When Zn3MgBa in P4_2/mmc is calculated with r2SCAN, the nearest neighbours (Mg–Zn) is 2.71 Å, the nearest neighbours (Zn–Zn) is 2.71 Å and the nearest neighbours (Ba–Zn) is 3.51 Å.

We ran r2SCAN on Sn4CuY2 in Amm2 and found that its nearest neighbours (Cu–Sn) is 2.47 Å, its nearest neighbours (Sn–Sn) is 2.85 Å and its nearest neighbours (Y–Sn) is 3.17 Å.